Computed values

Task: estimate the PBEsol result for Mn substituting for Hf (site 2 of 2) in Hf3TaRu4 (P4/mmm) (1 in 12) (remark: doubtful).
Answer: substitution energy E_sub 1.29 eV

Task: estimate the PET-OMat-S (machine-learned potential) result for Pd2Te3 (R-3m).
Answer: cell volume per atom 24.5 Å³ per atom

Task: estimate the r2SCAN result for a slab cut parallel to the (0001) plane of Ni2AgIn2 (about 10 Å thick (on the ordered crystal's own axes), with Pd for the outermost In).
Answer: mean density of states in a window of roughly ±0.2 eV centred on EF 0.548 states/eV per atom

Q: What does SOGGA11 give for Pt2Cu3Zn3 (Pmmm)?
A: The mean density of states in a window of roughly ±0.4 eV centred on EF is 0.292 states/eV per atom.

Task: estimate the PET-OMAD-S (machine-learned potential) result for SrCu2SiS4 (I-42m) (remark: without LO-TO splitting).
Answer: highest-frequency Γ mode without LO–TO splitting 515 cm-1

Q: What does LDA give for a neutral Te-on-Sb antisite (site 2 of 4) in Sb6STe8 (Cm) (30-atom cell, from the pure elements)?
A: The E_f is 0.79 eV.

Q: What does PBEsol give for the (100) face of Zr2Co2Au (P4/mbm) (10.3 Å film)?
A: The E_vac − EF is 3.71 eV.

Q: What does r2SCAN give for AgSnSiAs3 (P1)?
A: The K0 is 63 GPa.

Task: estimate the r2SCAN result for the (100) surface of BaIn2Te4 (P4/nbm) (12.7 Å film).
Answer: IP 5.68 eV

Q: What does r2SCAN give for Mo10B4AsP (I422)?
A: The mass per unit volume is 9.139 g/cc, the mean nearest-neighbour distance is 2.282 angstrom, the unit-cell parameter a is 6.014 angstrom, the cell parameter along the c axis is 11.14 angstrom, the mean interatomic distance between phosphorus and its 10 nearest neighbouring atoms is 2.590 angstrom and the mean interatomic distance between arsenic and its 10 nearest neighbouring atoms is 2.633 angstrom.

Q: What does r2SCAN+D4 give for RbNaHgF6 (P312) (remark: doubtful: the average over energy may be far from the value at the Fermi level itself, and can even change the other way)?
A: The mean density of states in a window of roughly ±0.4 eV centred on EF is 0.623 states/eV per atom.

Task: estimate the PBEsol result for the (100) face of thulium orthovanadate (I41/amd) (3.5 Å film).
Answer: mean nearest-neighbour distance 1.793 angstrom, height difference between the highest and lowest nuclei in the film 2.503 angstrom and shortest interatomic contact 1.695 angstrom